Calculated properties

Formula & Symmetry & System & Functional & Electron effective mass m* [m_0] & lab value \\
\hline
3C-SiC & F$\bar{4}$3m & ε$_{biax}$ = +1.5% in the (001) plane & PBEsol+D3 & 0.30 & unstrained SiC (zincblende, F-43m): electron mass 0.31 m_e \\